{"formula": "ordered Cs0.75Rb0.25NaSe0.5Te0.5", "sg": "No. 107", "xc": "DFT (r2SCAN)", "electron effective mass m* [m_0]": 0.26}
{"formula": "LaNaTe2", "sg": "No. 166", "xc": "optB88-vdW", "electron effective mass m* [m_0]": 0.46}
{"formula": "Bi2BaS4", "sg": "No. 166", "xc": "mBEEF", "electron effective mass m* [m_0]": 0.37}
{"formula": "Sr2SF2", "sg": "No. 139", "xc": "r2SCAN+D4", "electron effective mass m* [m_0]": 0.76}
{"formula": "InCd2KTe2Se2", "sg": "No. 42", "xc": "r2SCAN+D3(BJ)-ATM", "electron effective mass m* [m_0]": 0.14}
{"formula": "PbIn2CdCl6", "sg": "No. 146", "xc": "DFT-PBEsol", "electron effective mass m* [m_0]": 0.47}
{"formula": "IrRbSe2", "sg": "No. 160", "xc": "DFT (r2SCAN)", "electron effective mass m* [m_0]": 0.36}
{"formula": "CdPbSSe", "sg": "No. 156", "xc": "GLLB-SC", "remark": "doubtful", "electron effective mass m* [m_0]": 0.25}